[r2SCAN+rVV10] Ag(110) (Fm-3m)/La4O4Se3(110) (Amm2) junction: smallest cross-interface atomic separation = 2.16 Å, interface dipole potential = 0.450 eV
[r2SCAN+rVV10] Au(100) (Fm-3m)/GeTe(100) (Fm-3m) junction: smallest cross-interface atomic separation = 2.53 Å, interface dipole potential = 0.866 eV
[r2SCAN+rVV10] Fm-3m PaN(111) on I41/amd YPO4(100): smallest cross-interface atomic separation = 2.35 Å, interface dipole potential = -0.297 eV
[r2SCAN+rVV10] TmMg(110) (Pm-3m)/ZnS(110) (F-43m) junction: smallest cross-interface atomic separation = 2.75 Å, interface dipole potential = -0.354 eV
[r2SCAN+rVV10] P63/mmc AlTi4N3(0001) on Fd-3m Si(111): smallest cross-interface atomic separation = 2.48 Å, interface dipole potential = 0.466 eV
[r2SCAN+rVV10] Gd2BiO2(101) (I4/mmm)/TaVO5(100) (Pnma) junction: smallest cross-interface atomic separation = 2.07 Å, interface dipole potential = -3.59 eV
[r2SCAN+rVV10] Pm-3m FeCo(110) on I-43d Bi4Si3O12(110): smallest cross-interface atomic separation = 1.90 Å, interface dipole potential = 0.245 eV
[r2SCAN+rVV10] Fm-3m ScAs(100) on F-43m InP(100): smallest cross-interface atomic separation = 2.84 Å, interface dipole potential = -0.266 eV